First-principles data

BaCaZnP₂ in Cmc2₁, orthorhombic, at 600 K by r2SCAN+rVV10 -> κph 1.4 W/(m·K), lattice thermal conductivity κ_pure of isotopically pure material 1.4 W/(m·K), polycrystalline lattice thermal conductivity (100 nm grain size) 1.1 W/(m·K), phonon thermal diffusivity Dph 0.87 mm²/s, isochoric heat capacity per unit volume 1.66 MJ/(m³ K), anharmonic phonon linewidth as a percentage of phonon frequency (weighted by heat capacity) 4.6
morinite (NaCa₂Al₂(PO₄)₂(OH)F₄·2H₂O), at 600 K by DFT (r2SCAN) -> κph ∥ a 1.9 W/(m·K), κL along b 1.8 W/(m·K), c-axis lattice thermal conductivity 1.5 W/(m·K)
Zr₃Ni₄Sb₂As₂ in I4̄2m, tetragonal, at 600 K by DFT (r2SCAN) -> κph ∥ a 3.5 W/(m·K), κL along b 3.5 W/(m·K), c-axis lattice thermal conductivity 3.4 W/(m·K)
D0a Cu₃Al, at 600 K by DFT (r2SCAN) (remark: metallic, and in good metals electrons carry most of the heat; by r2SCAN, their part is 170 W/(m K) at 300 K; the lattice part leaves out scattering by electrons, so may be too high) -> κph 3.3 W/(m·K), lattice thermal conductivity κ_pure of isotopically pure material 3.3 W/(m·K), polycrystalline lattice thermal conductivity (100 nm grain size) 2.8 W/(m·K), phonon thermal diffusivity Dph 0.98 mm²/s, isochoric heat capacity per unit volume 3.37 MJ/(m³ K), anharmonic phonon linewidth as a percentage of phonon frequency (weighted by heat capacity) 4.2